DFT results

GGA-PBEsol gives the [011̄]-oriented step edge, as found on vicinal surfaces inclined toward (111), on the (211) face of cubic tungsten [Im3̄m] (obtained from the unreconstructed stepped (433) surface with single-layer steps and 6.4 Å terraces) a decrease in step formation energy per step period upon structural relaxation of 194 meV, a number of missing neighbors within 3.28 Å per step period, in excess of those of the terraces of 1.33, a periodicity L along the step direction of 4.46 Å and a ledge height of 1.29 Å.